Computed values

[r²SCAN+rVV10] Na2PdH4 (space group I4/mmm): net spin moment = 0.0 μ_B/atom
[Meep, on r²SCAN+rVV10] Ir2GaGe (space group Pmn2_1): dense L/S contrast of the mask = 97.0 %, two-pitch best-focus delta of the mask = 5.5 nm
[DFT-r2SCAN] Ba2BiCdO6 (space group Fm-3m): degree of current spin polarization (negative when minority-spin dominated) = 0.00 %, ω_p,min over all directions = 2.76 eV, max. eigenvalue of the ω_p tensor = 2.76 eV, resistivity–MFP product = 25.4 10⁻¹⁶ Ω m², resistivity × electron MFP, best axis = 25.4 10⁻¹⁶ Ω m², ρ_0λ along the worst transport axis = 25.4 10⁻¹⁶ Ω m²
[DFT-r2SCAN] CuVMoO6 (space group C2): cell volume per atom = 11 Å³/atom
[DFT-r2SCAN] In3AlF6 (space group R-3), (3-1-21) surface: E_surf = 0.1 J/m^2
[r²SCAN+rVV10] BaSn2P2 (space group R-3m): volumetric mass density = 5.30 g/cm3, energy above the convex hull of competing phases = 6 meV/atom, cohesive energy of the solid = 3.86 eV atom⁻¹
[r²SCAN+rVV10] CaHgO2 (space group C2/m): bulk modulus = 53 GPa
[r²SCAN+U] CuCdPt2O6 (space group Cmmm): ΔE_f = -0.9 eV atom⁻¹
[DFT-HSE06] Mo2O3(PO4)2 (space group Fmm2), temperature: 300: κ_ph at 300 K along the most thermally conductive direction, from the BTE at the HSE06 level = 3.87 W m⁻¹ K⁻¹, average isotopically pure lattice thermal conductivity at 300 K (BTE, HSE06) = 2.48 W m⁻¹ K⁻¹, proportion of heat-carrying phonon scattering due to 4-phonon interactions at 300 K (Peierls-Boltzmann equation, HSE06 hybrid functional) = 32.0 %, phonon mean free path at 50% cumulative lattice thermal conductivity at 300 K (BTE, HSE06) = 3.1 nm, 300 K lattice thermal conductivity (LTC) along a from the Peierls–Boltzmann equation using HSE06 = 3.87 W m⁻¹ K⁻¹, HSE06 phonon thermal conductivity in the b direction at 300 K from Boltzmann transport theory = 1.86 W m⁻¹ K⁻¹
[DFT-r2SCAN] Ba4Lu4HfO12 (space group P-3): bulk modulus = 126 GPa
[DFT-r2SCAN] BaAg2SnTe4 (space group I222): volumetric mass density = 5.86 g/cm3, cohesive energy of the solid = 3.16 eV atom⁻¹, DOS at the Fermi level = 0.021 per eV per atom
[DFT-r2SCAN] trinickel carbide (space group R-3c), (01-12) slab, spin polarization neglected: work function φ = 4.6 eV
[DFT-HSE06] La2Ti2O5S2 (space group I4/mmm): calculated electronic band gap = 2.1 eV
[DFT-r2SCAN] CaNiGa3 (space group Pm-3m), (1 0 0) slab, spin polarization neglected: E_surf = 0.6 J/m^2
[DFT-r2SCAN] KZnN (space group P6_3/mmc), (10-11) slab: E_surf = 0.4 J/m^2
[HSEsol] CuNiO2 (space group I41/amd): cell volume per atom = 9 Å³/atom